First-principles data

1. a free-standing (011) film of 8 cation layers cut from polar orthorhombic (Pca21) Hf0.5Zr0.5O2, polar axis c, Hf and Zr in alternate planes, 1×2 cell, with 1 × (O²⁻ added on the positive face and O²⁻ taken off on the negative face) per 75 Å² cell: r2SCAN+rVV10 (remark: not checked against measurements) cation Bader charge averaged over cation layer 7 (layer 1 at the positive polar face) 2.66 e, cation Bader charge averaged over cation layer 8 (layer 1 at the positive polar face) 2.60 e
2. isolated slab with 8 metal-atom layers built from bulk ferroelectric Pca21 ZrO2 in the (101) orientation, bulk P along [001], H2O surface density of 1 per 37 Å² on each of the two faces: r2SCAN+rVV10 (remark: not checked against measurements; it may have no barrier to the lower form; only metastable) cation Bader charge averaged over cation layer 7 (layer 1 at the positive polar face) 2.68 e, cation Bader charge averaged over cation layer 8 (layer 1 at the positive polar face) 2.65 e
3. unsupported (011) nanosheet comprising 8 cationic layers of m-HfO2 (P21/c), with 3 adsorbed NH3 per face in a 37 Å² surface unit cell: r2SCAN+rVV10 (remark: not checked against measurements; sensitive to the arrangement of H) average cation Bader charge in cation layer 7 (counted from the surface with the higher vacuum level) 2.65 e, average cation Bader charge in cation layer 8 (counted from the surface with the higher vacuum level) 2.63 e